B3LYP-D4/C-PCM predicts that the first intermediate in the aqueous cleavage of the Si-O bond of SiF3-OSiH3 (a cluster model of SiO2) by two HF (3 further explicit waters, etchant at 1 mol/L, its parts already together, associative path; at this point: adduct) has a length of the Si–O bond to the leaving group of 1.659 angstrom.
r²SCAN predicts that Ta-site Li (LiTa) in TaSi2 (P6_222) (rich limits from the elemental reference phases or the onset of spontaneous vacancy formation, neglecting secondary compound phases) (remark: not checked against measurements) has a defect formation energy of dissolved Li, Ta-rich chemical potentials, bulk Li reference of 2.29 eV and a defect formation energy of dissolved Li, Si-rich chemical potentials, bulk Li reference of 0.91 eV.
rev-vdW-DF2 gives *C6H6 + *O → *cyclo[CCHCHCHCHCH] + *OH on the (111) facet of Rh (remark: this method missed its lab check) a barrier height from the separately adsorbed reactants of 1.74 eV.
r²SCAN predicts that an O atom (bonded to 1 In, 1 Ga and 2 Zn; 3.20 Å from the defect) at an O vacancy holding two H (charge +2; as one H on metal and a hydroxyl; the missing O was bonded to 3 In and 1 Ga; nearest metals Ga at 1.8 Å, In at 2.3 Å, In at 2.3 Å, In at 2.3 Å and In at 3.5 Å) in amorphous multicomponent oxide with In, Ga and Zn cations in a mole ratio of 5:1:3 (remark: such values missed their lab check; a learned potential made the glass) has a ¹⁷O QCC (C_Q) of 3.14 MHz and a quadrupole asymmetry parameter η of 0.06.
r²SCAN predicts that an H atom (neighbours Ga at 1.81 Å (which has 4 O), In at 1.95 Å (5 O); nearest O at 2.40 and 2.47 Å) at interstitial H (charge -1; as H on metal; nearest metals Ga at 1.8 Å, In at 2.0 Å, Zn at 2.4 Å, In at 2.5 Å and Ga at 2.8 Å) in amorphous In-Ga-Zn oxide (In:Ga:Zn = 3:2:1) (remark: such values missed their lab check, which had only other elements; a learned potential made the glass; usually not the lowest form at this charge; includes a lasting rearrangement of the glass) has a ²H QCC (C_Q) of 0.058 MHz and a quadrupole asymmetry parameter η of 0.13.
binary-encounter-Bethe (BEB) theory on Hartree-Fock orbitals with an ωB97M-V threshold gives gaseous CuCp(NH3) (name: ammine(cyclopentadienyl)copper) (remark: not checked against measurements; Hartree-Fock's electronic state may differ from DFT's) a peak electron-impact total ionization cross section (TICS) of 17.7 Å² and an electron energy E_max at peak ionization cross section of 81 eV.
r²SCAN gives an O atom (bonded to 3 Ga; 3.49 Å from the defect) at interstitial H (charge -1; as a hydroxyl; nearest metals Ga at 2.2 Å, Ga at 2.7 Å, Ga at 3.0 Å, Ga at 3.2 Å and Ga at 3.3 Å) in non-crystalline Ga2O3 (remark: such values missed their lab check; a learned potential made the glass; metals trap two of the electrons, and in HSE06 such forms are almost never as stable as charge +1; includes a lasting rearrangement of the glass) a ¹⁷O QCC (C_Q) of 6.79 MHz and a quadrupole asymmetry parameter η of 0.33.
harmonic transition-state theory on optB88-vdW//rev-vdW-DF2 predicts that the reaction SiCl3OCH(CH2N(CH3)2)(CH3)* → dmap* + SiCl3* on Ni/Si-terminated NiSi(111) (dmap: 1-dimethylamino-2-propoxide) (remark: the same calculation in rev-vdW-DF2 missed its lab check on barriers; it probably has a faster way to split; only an estimate, as no saddle converged) has a log10 of the forward rate constant in s⁻¹ at 200 °C of -0.1, a log10 of the forward rate constant in s⁻¹ at 300 °C of 2.0, a log10 of the forward rate constant in s⁻¹ at 400 °C of 3.5, a base-10 logarithm of the per-site reverse rate constant in s⁻¹ at 300 °C and unit coverages of -5.7 and a log10 of the reactive sticking coefficient at 300 °C of -3.7.
r²SCAN predicts that an In atom (with a share of the trapped electrons; neighbours O at 2.09, 2.10, 2.13 and 2.37 Å; nearest metal In at 2.98 Å; 3.73 Å from the defect) at interstitial H (charge -1; as a hydroxyl; nearest metals In at 2.6 Å, In at 2.8 Å, In at 2.8 Å, In at 2.9 Å and Ga at 3.0 Å) in amorphous InGaO_x (In/Ga = 3/1) (remark: such values missed their lab check, which had only other elements; a learned potential made the glass; the structure isn't a minimum in HSE06; it may ionize in a larger cell; metals trap two of the electrons, and in HSE06 such forms are almost never as stable as charge +1; includes a lasting rearrangement of the glass) has a ¹¹⁵In quadrupolar coupling constant C_Q of 156 MHz and a quadrupole asymmetry parameter η of 0.65.
optB88-vdW//rev-vdW-DF2 predicts that the reaction CH2NH2* → CH2NH* + H* on Mo(110) (remark: not checked against measurements) has a ΔE_rxn (species adsorbed separately) of -0.83 eV.
r²SCAN ΔSCF on r²SCAN+rVV10 geometries gives a C atom (in C4H12NSi; bonded to 3 H and Si; one of 2 alike) of the adsorbed product of the step O-H* + SiMe2(NMe2)2 → O-SiMe2(NMe2)* + HNMe2 on α-cristobalite SiO2(101) surface with 4.9 single silanol groups per nm² (adsorbate coverage of 0.61 per nm²) (remark: its lab check passed, but had no case like this; the product may have lower forms) a C 1s binding energy (referenced to the vacuum level of the adsorbate-free surface, calibrated to one measured line) of 290.07 eV.
RPBE//r²SCAN+rVV10 gives the reaction H(g) + Cl* → HCl(g) (abstraction by a radical) at a surface Ge atom on (111) face of germanium capped with chlorine atoms (surface supercell of 1.25 nm²) (remark: r2SCAN+rVV10 missed its lab check on barriers) a barrier height referenced to the adsorbed state of 0.10 eV, a transition-state energy relative to the separated reactants of 0.12 eV, an E_a,rev (from adsorbed products) of 1.41 eV and an E_a,overall incl. desorption (largest energy increase from any state to a later one) of 0.12 eV.
PBEsol at r²SCAN's lattice gives P on Si's site next to interstitial C in 4H-SiC (P63mc) (4H polytype, charge -1, C1 but nearly Cs symmetry) a C–C bond length at the defect of 1.446 angstrom and a shortest P–C bond length at the defect of 1.638 angstrom.
ωB97M-V//ωB97X-D3(BJ) gives the gas-phase dissociation Nb(SiH3)Cl4⁻ → Nb(SiH3)Cl3⁻ + Cl (remark: not checked against measurements) an E_diss at 0 K of 3.52 eV.
r²SCAN with HSE06 band edges predicts that In-site As (AsIn) in InAl7N8 (Cm) (ordered alloy, As and In chemical potentials of -0.78 and 0 eV, respectively, referenced to the pure elements) (remark: not checked against measurements) has a defect formation energy ΔH_D,q (q = +2, E_F = E_V) of -2.86 eV, a defect formation energy ΔH_D,q (q = +1, E_F = E_V) of 0.56 eV, a defect formation energy ΔH_D,q (q = 0, E_F = E_V) of 3.65 eV and a formation energy for E_F in the middle of the band gap of 1.67 eV.
optB88-vdW//r²SCAN+rVV10 gives methoxo(methyl)bis(methylcyclopentadienyl)hafnium adsorbed on amorphous MoO3 surface bearing 4.1 OH groups per square nanometer, a model of the native oxide on Mo metal (supercell area of 1.46 nm²) (remark: not checked against measurements; a lower, reacted state exists; an electron probably moves on adsorption; one patch of a glass that a learned potential made) a molecular E_ads, negative for exothermic adsorption of -1.35 eV.